Simulation summary

MS0 gives GeTiSe3 (R-3) (at 4.5 GPa) a density of states N(E) averaged over approximately EF ± 0.2 eV of 0.472 states/eV per atom, a spin polarization near EF of 73.17 % and a maximum spin magnetic moment on a single atom of 0.426 Bohr magnetons.
TASK gives W5MoN6 (P3m1) a density of states N(E) averaged over approximately EF ± 0.4 eV of 0.616 states/eV per atom.
RPA@PBEsol gives VAl₂Fe (Cccm, No. 66) (remark: doubtful: it includes the strain energy of another functional's geometry) an energy difference ΔE with respect to the I4/mmm ordered configuration of 14.42 meV/atom.
DFT (r2SCAN) predicts that CoPt₂ (I4/mmm, No. 139) ((001) biaxial strain, ε = -1%) has a net magnetic moment μ of 0.9 Bohr magnetons per atom.
DFT (PBEsol) gives Y3PdIn5 (P-62m) a C33 of 122.5 GPa, a C44 of 64.75 GPa, a νH of 0.246, a longitudinal wave velocity of the polycrystalline aggregate of 4.374 km s⁻¹, an isotropic aggregate VS of 2.539 km s⁻¹ and a Debye temperature derived from elastic moduli of 293.8 K.
DFT (PBEsol) gives BiAs₃Se₆ (P2₁/m, No. 11) ((001) biaxial strain, ε = -0.75%) an atomic volume of 24 Å³ per atom.
CHGNet 0.3.0 (machine-learned potential) gives Ni7PtSn8 (P-3m1) (-0.75% uniaxial strain along [1-100]) an atomic volume of 18 Å³ per atom.
DFT (PBEsol) predicts that CsAgAu₂Se₂ (C2/m, No. 12) ((001) biaxial strain, ε = -0.8%) has an atomic volume of 31 Å³ per atom.